Computed values

Pd on Ga's site in zinc-blende GaAs [F-43m] (charge -1, spin 1, about C3v symmetry, nucleus: Ga with 4 As at 2.41 to 2.47 Å, 3.95 Å from the atom with the most spin, mean of 3 alike) was studied in DD-PBE0 on HSE06 geometries (remark: the ground state is unsure; sensitive to the k-mesh; the isotropic part lacks core polarization), where its isotropic ⁶⁹Ga hyperfine coupling a equals 28.0 MHz and its axial ⁶⁹Ga hyperfine coupling b (A∥ = a + 2b) equals 2.03 MHz.
Within r²SCAN on r²SCAN+rVV10 geometries, a C atom (bonded to O and W; one of 6 alike) of intact adsorbed W(CO)6 on hydroxylated monoclinic ZrO2(-111), with 4.5 bridging OH per nm² (coverage 0.75 per nm²) (remark: less sure, as electrons probably drifted into a level that the hole pulls down) is found to have a Bader charge of C (with the core hole, counting its charge) of 0.34 e and an adsorbate's gain of Bader electrons with the core hole (which overstates the charge transfer) of 0.09.
Within transition-state theory on r²SCAN+rVV10, the ligand transfer O* + COF2 → O-COF* + F*, which hands F to a top Si atom (originally bonded to 4 O) on amorphous SiO2 at a free-OH density of 1.4 nm⁻² (1.45 nm^2 surface supercell) (remark: not checked against measurements; one patch of a glass that a learned potential made; the site is in a strained three-membered ring; the surface is metastable, as it has a lower form) is found to have a log10 of the rate of crossing the barrier in s⁻¹ (from the gas at 1 Torr, per free site, 150 °C) of -9.6, a log10 of the rate of crossing the barrier in s⁻¹ (from the gas at 1 Torr, per free site, 250 °C) of -7.6, a log10 of the rate of crossing the barrier in s⁻¹ (from the gas at 1 Torr, per free site, 350 °C) of -6.2, a log10 of the rate constant of crossing the barrier in s⁻¹ (from the adsorbed state, 150 °C) of -3.0, a log10 of the rate constant of crossing the barrier in s⁻¹ (from the adsorbed state, 250 °C) of -0.2 and a log10 of the rate constant of crossing the barrier in s⁻¹ (from the adsorbed state, 350 °C) of 1.6.
A silver-on-tin substitution in rutile tin dioxide [P4_2/mnm] (charge 0, spin 1/2, about C2h symmetry, nucleus: Sn with 6 O at 2.06 to 2.07 Å, 5.73 Å from the atom with the most spin, mean of 4 alike) was studied in hybrid DFT (HSE06) (remark: the isotropic part lacks core polarization), where its principal ¹¹⁹Sn hyperfine value (smallest in size) equals 9.48 MHz, its principal ¹¹⁹Sn hyperfine value (middle in size) equals 9.83 MHz and its principal ¹¹⁹Sn hyperfine value (largest in size) equals 9.95 MHz.
Within optB86b-vdW on r²SCAN geometries, an osmium-on-scandium substitution in ScAl intermetallic [Pm-3m] (element-rich limits at μi = μi(pure element) or where a vacancy formation energy reaches zero, other compounds neglected) (remark: not checked against measurements) is found to have a solution energy (Sc-rich, Os from bulk Os) of 1.17 eV and a solution energy (Al-rich, Os from bulk Os) of 0.22 eV.
Within LAK on r²SCAN geometries, an O atom (bonded to 3 In and 1 Ga; 2.64 Å from the defect) at an O vacancy holding two H (charge +2; as one H on metal and a hydroxyl; the missing O was bonded to 1 In and 2 Ga; nearest metals Ga at 2.0 Å, Ga at 2.1 Å, In at 2.4 Å, In at 3.0 Å and Ga at 3.7 Å) in amorphous InGaO_x (In/Ga = 2/1) (remark: such values missed their lab check; a learned potential made the glass; the sign means little, as η is near 1) is found to have a quadrupole coupling C_Q of ¹⁷O of 1.66 MHz.
Within hybrid DFT (HSE06), Ti on Mo's site in free-standing monolayer MoS2 (2H) under 4% biaxial tension (remark: such sites, shapes and spins missed their lab check) is found to have a distance from the Ti atom to its nearest neighbour, S (charge 0) of 2.45 Å, a Bader charge of the Ti atom (charge 0) of 1.76 e, a net spin moment (charge -1) of 1 μB, a distance from the Ti atom to its nearest neighbour, S (charge -1) of 2.45 Å, a Bader charge of the Ti atom (charge -1) of 1.75 e and a net spin moment (charge -2) of 0.0 μB.
Within DFT (r2SCAN), a boron-on-gallium substitution in alpha-gallium nitride (charge +1, C3v symmetry, local vibrational mode: the 5th highest of 6, in a phonon gap) (remark: its lab check passed, but had no case like this) is found to have an isotope shift of the harmonic wavenumber (¹⁰B in place of ¹¹B at the defect's B) of 5.8 cm-1.
one phosphorus atom on free-standing monolayer hexagonal BN with a B monovacancy whose 3 surrounding atoms are replaced by O (translocation transition state) was studied in r²SCAN+rVV10 (remark: bonds of the sheet break open), where its theoretical gap between the filled and empty levels at Γ (in a periodic sheet of 71 atoms) equals 1.67 eV.
Within PBEsol ΔSCF on HSE06 geometries, a Zr atom (bonded to 6 O at 1.92 to 2.25 Å; 2.2 Å from the defect's centre; 4.7 Å into the amorphous Hf0.5Zr0.5O2 from the other interface) at an O vacancy (charge +2; 5.6 Å into the amorphous Hf0.5Zr0.5O2 from the interface) in a stack of a-Hf0.5Zr0.5O2/a-SiO2 stack (remark: atoms' shifts narrowly missed their lab check; one small model of the interface; includes a wider rearrangement of the stack) is found to have a core-level Zr 3d binding-energy shift (relative to the same atom without the defect) of 0.44 eV, an initial-state part of the Zr 3d shift (relative to the same atom without the defect) of 0.47 eV and a final-state (screening) part of the Zr 3d shift (relative to the same atom without the defect) of -0.03 eV.
Within rev-vdW-DF2, H loss from SiH2Cl2* to give SiHCl2* and H* on the Si-terminated (10-12) facet of NbSi2 already carrying 13.7 Si adatoms per nm² (cell cross-section 1.53 nm^2) (remark: this method missed its lab check on clean surfaces' barriers; the layer has a lower arrangement that the search missed; the surface itself rearranges; it binds differently on the clean surface) is found to have an energy of the transition state less that on the clean surface, both relative to the gas of 1.06 eV.
The (001) surface of nickel trialuminide [Pnma] (cementite-type structure, axes c < a < b, 19.0 Å slab, relaxed in the 1×1 cell, cut between atomic planes 1.10 Å apart, with Al outermost on both sides, for the outermost Al atom) was studied in DFT (r2SCAN), where its outward displacement from the bulk site equals -0.25 Å, its lateral displacement from the bulk site equals 0.07 Å, its Bader charge equals 0.96 e and its shortest Al-Ni distance equals 2.385 Å.
Within hybrid DFT (HSE06), a threefold-coordinated Ge atom with one dangling bond and three Ge neighbours, near the interface between GeO2 and Ge(111) (depth in Ge = 0.8 Å, relative to interface 2) (remark: one site in one model; this method failed its lab check on Si and SiC) is found to have a vertical level above valence band of Ge (charge 0 to -1) of 0.63 eV, a relaxation energy after the vertical transition (charge 0 to -1) of 0.47 eV, a vertical level above valence band of Ge (charge -1 to 0) of -0.26 eV, a relaxation energy after the vertical transition (charge -1 to 0) of 0.42 eV and a mass-weighted displacement ΔQ between the charge states (0/-1) of 5.2 amu^½ Å.
Within rev-vdW-DF2, SiHCl3(ads) → SiCl3(ads) + H(ads) on tetragonal MoSi2(112) (Si termination, Si precoverage 16.9 nm⁻²) (cell cross-section 1.24 nm^2) (remark: the layer has a lower arrangement that the search missed; the surface itself rearranges; counts from the reactant's rearranged layer) is found to have a Si-H distance in the transition state (breaking bond) of 1.58 Å, a magnitude of the transition state's imaginary frequency (rigid slab) of 377 cm-1, a net Bader charge on the adsorbate in the transition state of -0.24 e and a zero-point correction to the forward barrier of -0.08 eV.
A beryllium-on-aluminum substitution complexed with a germanium-on-aluminum substitution in wurtzite aluminum nitride (charge 0, atom: Be with 4 N at 1.80 to 1.92 Å, part of the defect) was studied in HSE06 ΔSCF on r²SCAN geometries (remark: such values missed their lab check, which had only other elements), where its core-level Be 1s binding-energy shift (relative to Be on Al's site at charge -1) equals 0.57 eV.
Within rev-vdW-DF2, the surface reaction Pt(CH2)(CH3)(CO)2_ads → Pt(CH3)(CO)2_ads + CH2_ads over Pt(111) (remark: this method missed its lab check; a bond is so stretched that an adsorbate may be little more than its pieces; a ligand is bound by another atom than usual; the barrier may be far too high, as the path may not begin at the reactant's lowest pose) is found to have an activation barrier from the adsorbed reactant of 0.68 eV.